DFT results

crystal  symmetry  system  method  remark  result
Zn₃Cd₄MgS₈  #8  point defect Va_S⁰ (site 5 of 8), 32-atom cell, chemical potentials of the pure elements  DFT (LDA)  doubtful: it includes the strain energy of another functional's geometry  defect formation energy 3.46 eV
AlCu₂Ag  #99  point defect Ag_Cu⁰ (8-fold site), 32-atom cell, chemical potentials of the pure elements  DFT (LDA)  doubtful: it includes the strain energy of another functional's geometry  defect formation energy 0.19 eV
CuAuCa₂  #123  -  DFT-r2SCAN  -  lattice constant a 5.032 Å; lattice constant c 3.597 Å
(110) CuAg₉ surface  #12  11.2 Å thick  HISS  -  computed band gap 0.00 eV
Ag3Cu  P63/mmc  -  DFT-r2SCAN  -  density of states within about 0.2 eV of the Fermi level 0.292 states/eV per atom
PtRh₂MgB  #123  point defect Ga_B, sublattice concentration 1/8  vdW-DF3-opt2  doubtful: it includes the strain energy of another functional's geometry  substitution energy 1.48 eV
GeS2  P42/nmc  V substituting for Ge, 1 in 8  vdW-DF-cx  -  net spin moment of the cell 1 μB; largest spin moment on one atom 0.930 μB
Sr4IrPd  C2/c  (001) surface, 9.6 Å film  r2SCAN+SOC  -  work function 2.53 eV
(010) Al₂Ti surface  #59  9.4 Å thick  DFT (LDA)  doubtful: it includes the strain energy of another functional's geometry  surface energy 1.74 J/m²
Au₂Zr  -  (100)-oriented slab, roughly 7 Å in thickness, outermost Au sites occupied by Cu  DFT-PBEsol  -  net moment 0.14 μB per atom
(001) NiCrP surface  #62  10.0 Å thick  DFT-PBEsol  not the ground state; doubtful  mean distance to the nearest neighbour 2.252 Å; distance between the film's outermost nuclei 8.753 Å; shortest distance between two atoms 2.175 Å
GaAlIn₈P₆Sb₄  #5  -  DFT-HSE06  -  mean distance from Al to its 4 nearest neighbours 2.554 Å; mean distance from Ga to its 4 nearest neighbours 2.559 Å
PtAu3Ag4  P-1  neutral Pt vacancy, 32-atom cell, from the pure elements  DFT-HSE06  doubtful: it includes the strain energy of another functional's geometry  defect formation energy 1.23 eV
Cd5ZnSe6  P3m1  neutral Zn-on-Se antisite (site 5 of 6), 36-atom cell, from the pure elements  PET-OMat-S (machine-learned potential)  -  defect formation energy 3.41 eV
Ga₂MnV₃C₂  #156  point defect Cr_Mn, sublattice concentration 1/4  DFT-PBEsol  -  substitution energy 0.06 eV
W8Cr  I4/mmm  neutral W vacancy (14-fold site), 27-atom cell, W-rich  DFT-HSE06  doubtful: it includes the strain energy of another functional's geometry  defect formation energy 4.29 eV
(112̄0) Ni₃PtCo surface  #160  5.1 Å thick  DFT-r2SCAN  -  work function 4.57 eV
Sn₂Co₄ScGe₄  #121  -  DFT-HSE06  -  density of states within about 0.4 eV of the Fermi level 0.336 states/eV per atom
hafnon (HfSiO₄)  -  point defect Ru_Si, sublattice concentration 1/8  MS-B86bl  -  net spin moment of the cell 2 μB; largest spin moment on one atom 1.265 μB
HfZrSn  P4/nmm  Pb substituting for Sn, 1 in 8  DFT-r2SCAN  -  lattice constant a 4.155 Å; lattice constant c 7.921 Å; mean distance from the doped site to its 9 nearest neighbours 3.031 Å; change in volume per atom 0.460 %
(100) CoIr₂Mo surface  #139  5.7 Å thick  SevenNet-0 (machine-learned potential)  -  surface energy 2.71 J/m²
zinc-blende BeSe  F-43m  Si substituting for Se, 1 in 27  DFT-PBEsol  -  net spin moment of the cell 2 μB; largest spin moment on one atom 0.457 μB
Pt₂HfS₆  #148  -  HSE06+D3  -  volume 20.6 Å³ per atom
(112̄0) SnGaHf₄N₂ surface  #187  6.4 Å thick  HSE12s  -  computed band gap 0.00 eV